According to HSE06 on r2SCAN geometries, S_N at an a-type edge threading dislocation in AlN (space group P6$_{3}$mc) (Burgers vector 1/3⟨11-20⟩, line along [0001], glide plane (1-100), core structure: 4 ring, one defect per 10.0 Å of line) (remark: the same calculation in r2SCAN missed its lab check in Si; the clean core has a lower form, which was corrected for; the core shifts or is rebuilt, so it depends on the defects' spacing) has a binding energy to the dislocation (positive = attractive) at a Fermi level 0.5 eV above the VBM of 2.46 eV and a binding energy to the dislocation (positive = attractive) at a Fermi level 3.72 eV above the VBM of 2.84 eV. According to r2SCAN on PBEsol geometries, interstitial tantalum atom at the 1/2⟨111⟩ edge dislocation in Ta (space group Im$\bar{3}$m) (Burgers vector 1/2⟨111⟩, line along ⟨112⟩, glide plane (110), one defect per 8.0 Å of line) (remark: this method missed its lab check; may not be converged with the cell's size) has a dislocation binding energy E$_{b}$ (E$_{b}$ > 0 means attraction) of 4.05 eV. At the r²SCAN level, Ni on Si's site at the C core of the 90° Shockley partial in SiC (space group F-43m) (Burgers vector 1/6⟨112⟩, line along ⟨110⟩, glide plane (111), core structure: glide set, with the double-period reconstruction, one defect per 12.3 Å of line) (remark: this method missed its lab check in Si) shows a defect–dislocation binding energy at midgap E$_{F}$, q = 0 at the core and q = -1 in the bulk, positive for attraction of 1.40 eV, a binding energy to the dislocation in charge state 0 (positive = attractive) of 1.40 eV and a binding energy to the dislocation in charge state -1 (positive = attractive) of 1.26 eV. According to HSE06 on r2SCAN geometries, interstitial helium atom at a pure-edge Lomer dislocation in Si (space group Fd$\bar{3}$m) (Burgers vector 1/2⟨110⟩, line along ⟨110⟩, glide plane (001), core structure: 5/7 ring, one defect per 15.4 Å of line) (remark: the same calculation in r2SCAN missed its lab check; the crystal between the cell's cores is strongly sheared) has a binding energy to the dislocation in charge state 0 (positive = attractive) of 0.66 eV.